First-principles data

Ti2CoCu intermetallic (P4/mmm) by DFT-r2SCAN → 11 component of the elastic stiffness tensor in Voigt notation 221 GPa, 12 component of the elastic stiffness tensor in Voigt notation 102 GPa, 13 component of the elastic stiffness tensor in Voigt notation 125 GPa, 33 component of the elastic stiffness tensor in Voigt notation 207 GPa, 44 component of the elastic stiffness tensor in Voigt notation 82.6 GPa, 66 component of the elastic stiffness tensor in Voigt notation 90.0 GPa
NaO8Se2Tm (P-1) by DFT-r2SCAN → n-type DOS effective mass 0.56 m₀, CB effective density of states at 300 K 1.1e+19 per cm³, spacing of the two lowest CBs 1.07 eV, effective hole mass 5.5 m₀, density-of-states mass md* for holes 7.7 m₀, effective DOS Nv (T = 300 K) 5.4e+20 per cm³
TlAsP2Se6 (P21) by r2SCAN+rVV10 → Tl 6s orbital occupancy per atom 1.9, Tl 6s-band center vs. VBM (occupied states) -4.05 eV, Tl 6p orbital occupancy per atom 1.0, As 4s orbital occupancy per atom 1.9, As 4s-band center vs. VBM (occupied states) -10.49 eV, As 4p orbital occupancy per atom 2.8
Re3As7 (rhenium arsenide) (Im-3m) by DFT-HSE06 → calculated bandgap 0.00 eV